Calculated properties

MgIn₂Se₄ (I-42m), +1.6% biaxial strain parallel to (110) | r²SCAN | calculated Eg: 1.44 eV
BaHfRuAs₂ (I-4m2), constrained to the BaTaRuAs₂ lattice | optB86b-vdW | DOS near EF (about ±0.2 eV): 0.526 states/eV per atom
Li2SOH2 (Pmn21) | HSE | average volume per atom: 11.1 Å³/atom
Ta₈Al (I4/mmm), +1% (001) biaxial strain, out-of-plane dimension fixed | PET-OMAD-S (machine-learned potential) (remark: without LO-TO splitting) | ω_max(Γ): 299 1/cm
Zn₂Sc₂Zr (I4/mmm), constrained to the Mg₂Sc₂Zr lattice | r²SCAN | resistivity ρ at 300 K: 83.6 micro-ohm cm
TiNiSi₄ (R-3m), [11-20] axis strained uniaxially by -0.75% | HSE | DOS near EF (about ±0.2 eV): 0.262 states/eV per atom | elastic strain energy: 0.382 meV per atom | uniaxial stress (+ tensile, − compressive): -1.169 GPa
AgF₂H (P6₃/mmc) | r²SCAN | average volume per atom: 14.0 Å³/atom
MnFe₂Pb₃ (Cmmm) | vdW-DF-cx | net magnetization: 1.29 μ_B/atom
Cu₂HgCl₃I (P1) | r²SCAN | mh* (harmonic average over directions): 1.312 m_0 | maximum zone-centre vibrational frequency of the computational cell: 237.6 1/cm
FeAsTe (P2₁/c), [010] axis strained uniaxially by -2% | PET-OMat-S (machine-learned potential) | elastic strain energy: 4.985 meV per atom | uniaxial stress (+ tensile, − compressive): -4.535 GPa
CdInGaSe₂Te₂ (C2), [001] axis strained uniaxially by +2.4% | HSE | calculated Eg: 1.75 eV
Hf₃NbSn₂ (Amm2) | MACE-MPA-0 (machine-learned potential) | B0: 120 GPa
Cu₂SnCl₆ (R3) | r2SCAN+D3(BJ)-ATM+SOC | calculated Eg: 0.93 eV
Pb₃SnSe₃Te (R3m), -3% (0001) biaxial strain, out-of-plane dimension fixed | HSE | calculated Eg: 0.18 eV
Ga₃Al₂BAs₆ (P3m1), +1.6% biaxial strain parallel to (0001) | r²SCAN | lowest q = 0 optical phonon frequency ν_opt (minus sign if imaginary): 43.93 1/cm
Ba2ZnWS6 (Fm-3m) | GGA-PBEsol | average volume per atom: 22.0 Å³/atom
Ag₂HgSnS₂Te₂ (Fmm2) | HSE (remark: doubtful) | mh* (harmonic average over directions): 0.513 m_0
LaCu₂InO₄ (P-3m1), -1.5% biaxial strain parallel to (0001) | GGA-PBEsol | average volume per atom: 15.6 Å³/atom
SrBO₃ (P1) | DD-PBE0+SOC | calculated Eg: 7.62 eV
LaPdGa₂Si (Imm2) | WC | calculated Eg: 0.00 eV
monoclinic NO₂, at 2 GPa | r2SCAN+D3(BJ) | longest N–neighbour distance in the first coordination sphere: 1.185 Å | ΔV/V: -11.30 %
TaW₄Mo (P-3m1) | GGA-PBEsol | ρ0 × λ (∥ c): 9.143 10⁻¹⁶ Ω m² | Poisson's ratio (Hill): 0.300 | longitudinal wave speed cL in a polycrystal: 5.222 km/s | transverse sound velocity vt of the polycrystalline aggregate: 2.793 km/s | elastic Debye temperature θD: 369.5 K
MgPb3SnS5 (R3m) | r²SCAN | lowest q = 0 optical phonon frequency ν_opt (minus sign if imaginary): 30.88 1/cm
Cu₃Ga₂Al (P4/mmm) | r²SCAN | formation energy: -0.04 eV/atom
TiO₂ (Pna2₁), [010] axis strained uniaxially by +2% | GFN1-xTB (tight binding) | elastic strain energy: 0.898 meV per atom | uniaxial stress (+ tensile, − compressive): 0.697 GPa
Ti₄MoPd (P4/mmm) | r²SCAN | ρ0 × λ (∥ c): 20.18 10⁻¹⁶ Ω m²
In₆Al₂Sb₅As₃ (Cm) | r2SCAN+SOC (remark: doubtful: the gap is so narrow that the bands may be crossed or inverted) | calculated minimum direct band gap: 0.138 eV
CaBi₂SnO₆ (R3), under uniaxial strain of +1% in the [11-20] direction, other dimensions fixed | r²SCAN | calculated Eg: 3.48 eV
LuHfNO₂ (I2₁2₁2₁) | r²SCAN | average volume per atom: 12.7 Å³/atom
Sr₂PtAl (R3m), [11-20] axis strained uniaxially by -1% | GGA-PBEsol | DOS near EF (about ±0.2 eV): 0.823 states/eV per atom | mean Fermi velocity ⟨vF⟩: 4.076 10⁵ m/s | elastic strain energy: 0.207 meV per atom | uniaxial stress (+ tensile, − compressive): -0.222 GPa
GdVO₄ (P4/nbm), [110] axis strained uniaxially by -2% | GGA-PBEsol | net magnetization: 1.17 μ_B/atom
CdHgZn2S4 (Cm), -1.5% uniaxial strain along [010] | r²SCAN | average volume per atom: 22.3 Å³/atom